Computed values

wurtzite AlN in P63mc, B on Al's site next to Si on Al's site, charge 0, spin 1/2, about C1 symmetry, nucleus: Al with 4 N at 1.89 to 1.92 Å, 3.11 Å from the atom with the most spin by DD-PBE0 on HSE06 geometries => aluminum-27 nuclear quadrupole coupling eQV_zz/h 2.06 MHz, Voronoi atomic spin population ρ 0.014 electrons
α-alumina in R-3c, N(O)–Si(Al) complex, charge +1, spin 1/2, about C1 symmetry, nucleus: Al with 5 O at 1.82 to 1.99 Å and 1 N at 2.16 Å, 2.16 Å from the atom with the most spin by HSE06 => aluminum-27 nuclear quadrupole coupling eQV_zz/h 3.96 MHz, asymmetry parameter of the electric-field-gradient (EFG) tensor 0.47, Voronoi atomic spin population ρ 0.015 electrons, p-orbital spin population in the atom's PAW sphere 0.004 electrons, d-orbital spin population in the atom's PAW sphere 0.004 electrons